Computed values

## weberite-type La3TaO7
hybrid DFT (HSE06) results
V/N: 15.0 Å^3/atom

## BaSr7Cu4(NO4)(AsO4)7 (Pm)
r2SCAN+U results
V/N: 15.3 Å^3/atom

## Au3 N1 Ti2 (P-3m1, No. 164)
DFT (r2SCAN) results
V/N: 14.9 Å^3/atom

## Ga1 Hg1 Sr2 (Fm-3m, No. 225)
DFT (r2SCAN) results
V/N: 30.3 Å^3/atom

## CsBaCa2SiAs (P4/nmm)
DFT (r2SCAN) results
V/N: 35.5 Å^3/atom

## PbV2O7 (C2)
r2SCAN+U results
V/N: 15.3 Å^3/atom

## Ba14 Gd1 K1 O40 Sc16 (Pm, No. 6)
DFT (r2SCAN) results
V/N: 15.5 Å^3/atom

## Co1 Ir3 Mo4 (Pmm2, No. 25)
DFT (r2SCAN) results
V/N: 14.3 Å^3/atom